r²SCAN+rVV10 on rescaled PBEsol geometries run on Co (space group P63/mmc, #194), open ledge with line direction [1-100] on the (0001)-oriented surface, not reconstructed, height of one monolayer (remark: this method missed its lab check; not resolved from 1) finished: step formation energy per unit length normalized to that of the close-packed steps (A and B in turn) = 1.01